DFT results

compound & method & remark & bond cleavage energy at 0 K [eV] \\
\hline
reaction BCl3(NH3)(g) → BCl3(g) + NH3(g) & B2GP-PLYP-D3(BJ)//ωB97X-D3(BJ) & not checked against measurements & 0.97 \\
the gas-phase dissociation Mo(iPrCp)2H → Mo(iPrCp)H + iPrCp & r2SCAN-D4//ωB97X-D3(BJ) & not checked against measurements; a ground state's spin is unsure & 4.80 \\